crystal & space group & case & method & γ$_{surf}$ [J/m^2] \\
\hline
Ta$_3$Os & Pm$\bar{3}$n & (321) surface & r2SCAN & 3.2 \\